Calculated properties

[rMS-RPBEl] Hg4ZnSeTe4 [I-4], mercury-site cadmium, 1 in 12 (remark: doubtful: it includes the strain energy of another functional's geometry): energy of substitution = -0.5 eV
[PBEsol] Ni3Au3InSn5 [P3m1], neutral Ni vacancy (site 1 of 3), 36-atom cell: density of states within about 0.4 eV of the Fermi energy = 0.449 states/eV per atom
[r2SCAN] Ti3CoS6 [R-3], neutral antisite cobalt on the sulfur sublattice, 30-atom cell: avg. 1NN radial relaxation around the defect (+ outward, − inward) = -0.011 Å, maximum change in position of a host atom = 0.178 Å
[PBEsol] Ag2Te3 [Immm], (001) surface plane, 5.0 Å film: surface formation energy = 0.3 J/m2
[PET-MAD-S 1.6 (machine-learned potential)] Pt3In8Ga [Pm-3m], neutral platinum monovacancy, 24-atom cell, from the pure elements: E_form = 2.1 eV
[PET-OMat-S (machine-learned potential)] Ga4Al2PBi4Sb [P1]: heat of formation = 0.0 eV per atom
[WC] La3Pt2Cu4 [C2/m], (110) surface, 7.9 Å film: calculated VBM–CBM gap = 0.0 eV
[r2SCAN] Nb2Se, sheet: work function φ = 4.0 eV
[r2SCAN+D3(BJ)-ATM] VAlF5 [Immm], (001) surface plane, 7.6 Å film: electron affinity = 4.5 eV
[r2SCAN] Pb5SSe2Te2 [I4mm], (010) surface plane, 9.3 Å film: electron affinity = 3.6 eV
[MACE-MPA-0 (machine-learned potential)] BaBiSb [C2/c]: Debye characteristic temperature from elastic data = 80.53 K
[PBEsol] Ni2AlSi2Ge [P2_1]: V/N = 13 A^3/atom
[PET-OMAD-S (machine-learned potential)] BaCu2GaS4 [I-42m], (100) surface plane, 9.5 Å film (remark: doubtful: the cell's symmetry or starting geometry may have kept it from a lower structure): surface formation energy = 0.4 J/m2
[PBEsol] CaIn2Ge2 [P-3m1]: elastic modulus C33 = 71.62 GPa, elastic modulus C44 = 25.38 GPa, Poisson's ratio from the Hill-averaged bulk and shear moduli = 0.268, aggregate compressional wave velocity VP = 3.910 km/s, vt (polycrystal) = 2.202 km/s, Debye characteristic temperature from elastic data = 251.4 K
[HSEsol] MgCdHgTe3 [Cm], (010) surface plane, 4.6 Å film (remark: doubtful: it includes the strain energy of another functional's geometry): surface formation energy = 0.2 J/m2
[r2SCAN] Ni6AuAg3In2 [P3m1]: lattice parameter a = 4.934 Å, c-axis lattice parameter = 8.963 Å, density ρ = 9.688 g/cm^3, average nearest-neighbor distance = 2.546 Å, average nearest-neighbor distance around In (CN = 9) = 2.729 Å
[PBEsol] Co2NiCuAl4 [Amm2], neutral antisite copper on the nickel sublattice, 32-atom cell, from the pure elements: E_form = 0.8 eV
[PBEsol] Pd3Bi2S2 [I2_13], neutral native bismuth interstitial, 28-atom cell, from the pure elements: E_form = 2.8 eV
[PBEsol] PtCo2RuAl4 [I4/mmm]: density of states within about 0.4 eV of the Fermi energy = 0.354 states/eV per atom, electron spin polarization in an energy window around EF = 1.68 %, maximum atom-resolved spin moment = 0.125 μB
[PBEsol] CsKNa2Te2 [P2_1/m]: V/N = 37 A^3/atom
[HSEsol] IrCo8 [I4/mmm], (001) surface plane, 5.3 Å film (remark: doubtful: the cells may be in different spin or electronic states, so their differences needn't come from the stated change): work function φ = 4.5 eV
[r2SCAN] Sc5SnBi4 [I4/m], (001) surface, 8.9 Å film: average nearest-neighbor distance = 2.930 Å, height difference between the highest and lowest nuclei in the film = 6.271 Å, minimum distance between any two atoms = 2.837 Å
[r2SCAN+rVV10] Zn3Ga2Ge3N8 [P-4]: calculated widest band gap in the vicinity of the Fermi level = 1.799 eV, calculated ε(lowest unoccupied) − ε(highest occupied) = 1.799 eV
[SevenNet-0 (machine-learned potential)] Al2SnTe [I-42d]: elastic modulus C44 = 14.70 GPa, highest Γ-point phonon frequency of the simulation cell = 292.4 cm^-1, Poisson's ratio from the Hill-averaged bulk and shear moduli = 0.366, aggregate compressional wave velocity VP = 3.748 km/s, vt (polycrystal) = 1.721 km/s, Debye characteristic temperature from elastic data = 183.4 K